Calculated properties

Task: estimate the r2SCAN result for O at the Σ19 (116)[1-10] symmetric tilt grain boundary in bcc Mo (substituting for Mo 0.2 Å from the boundary plane, one solute atom per 0.61 nm²) (remark: this method missed its lab check; the solute relaxes over 1 Å off that site).
Answer: segregation energy relative to an interstitial site in bulk Mo (negative = favorable segregation) -1.92 eV

Q: What does r2SCAN give for H segregant at the Ti-terminated Mo(110)/TiN(111) coincidence interface (1 solute per 0.98 nm², 14:13 surface unit cell match, twist angle 0.8°, TiN strain 0.2% and -2.7%) (remark: not checked against measurements; an idealized interface, with no sites tried inside the TiN)?
A: The energy change on moving the solute from an interstitial site in bulk Mo to the most stable segregation site is -1.05 eV.

Task: estimate the PBEsol result for H at the coincidence interface of Mo(110) with N-terminated WC-type TaN(0001) (one solute atom per 1.05 nm², matched at 15:14 surface cells, rotated by 0.4°, TaN strained by 1.4% and -0.7%) (remark: not checked against measurements; an idealized interface, with no sites tried inside the TaN).
Answer: energy change on moving the solute from an interstitial site in bulk Mo to the most stable segregation site -0.87 eV